DFT results

We ran HSE06 on Mg2 Nb1 O6 Sc1 (Fm$\bar{3}$m, no. 225) and found that its calculated density is 3.791 g/cm3, its avg. NN distance r$_{NN}$ is 2.118 Å, its lattice parameter a is 7.910 Å and its Mg-site bond length averaged over the 12 nearest neighbours is 2.797 Å.